Computed values

Within HSE, Sr₃GaO (Pm3̄m) is found to have a Voigt-Reuss-Hill Poisson ratio ν_VRH of 0.361, a longitudinal wave velocity of the polycrystalline aggregate of 3.719 km s⁻¹, a shear sound speed (polycrystalline) of 1.736 km s⁻¹ and an elastic Debye temperature θD of 193.8 K. Within r²SCAN, Co₈FeRu₅Ni₂ (I4̄2m) (remark: doubtful) is found to have a cell volume per atom of 12.0 Å^3/atom. Within WC, Y₂Pt (Pnma) is found to have a computed band-gap energy of 0.00 eV. the (1 0 0) Hf₂PdGe₂ surface (P4/mbm) (13.1 Å film) was studied in optB88-vdW, where its density of electronic states g(E) within roughly 0.2 eV on either side of the Fermi level equals 0.556 states/eV per atom. Within r²SCAN, SrPb₃S₄ (Cmmm) is found to have a lattice parameter a of 8.486 angstrom, a b of 11.99 angstrom and a c of 4.239 angstrom. Vanadium on the Ge site in orthorhombic MgGeN₂ (Pna2₁) (1 in 8) was studied in HSE, where its lattice parameter a equals 5.521 angstrom, its b equals 6.590 angstrom, its c equals 5.163 angstrom, its mean dopant–neighbour distance over the 4 closest atoms equals 1.871 angstrom and its relative variation of the volume per atom equals 0.376 %. Neutral antisite Mo on the Cu sublattice in MoNiCu (P6̄m2) (36-atom cell, from the pure elements) was studied in GGA-PBEsol (remark: doubtful), where its E_form equals 1.42 eV. Within r²SCAN, Ag substituting for Au in Mg4AuZn3 (R-3m) (1 in 4) is found to have a lattice parameter a of 4.618 angstrom, a c of 22.57 angstrom, a mean dopant–neighbour distance over the 8 closest atoms of 2.839 angstrom and a relative variation of the volume per atom of 0.264 %.